First-principles data

Crystal  Symmetry  Case  Theory  Remark  Result  measured
GaCa  #63  -  PBEsol  -  density of states within about 0.2 eV of the Fermi level 0.469 states/eV per atom  -
Ga4AlP5  Imm2  neutral P vacancy (next to 2 Al and 2 Ga), 30-atom cell, from the pure elements  RPBE  doubtful: it includes the strain energy of another functional's geometry  defect formation energy 3.56 eV  -
AlBNSb  #156  -  r²SCAN  -  lattice constant a 3.411 Å; lattice constant c 5.764 Å; density 4.960 g/cm³; mean distance to the nearest neighbour 1.857 Å; shortest distance between two atoms 1.596 Å  -
AlGa2As3  #156  Te(As) (next to 4 Ga), site fraction 1/12  r2SCAN+D3(BJ)  doubtful: it includes the strain energy of another functional's geometry  substitution energy 1.20 eV  -
InGa3AlAs5  Imm2  (010) surface, 8.1 Å film  PBEsol  -  computed smallest direct gap 1.039 eV  -
epsilon-Fe  -  (0001)-oriented surface, 5.7 Å slab  PBEsol  doubtful: it includes the strain energy of another functional's geometry  surface energy 3.27 J/m2  Fe (δ, Im-3m): mean surface energy = 1.91 J/m² (at melting point, in argon, zero creep)
ordered Sn0.125Ge0.875  #160  Ga(Sn), site fraction 1/4  PET-OMat-S (machine-learned potential)  -  substitution energy -0.19 eV  -
ordered Sn0.25Ge0.625Si0.125  #156  B(Si), site fraction 1/4  PBEsol  doubtful  substitution energy 0.77 eV  -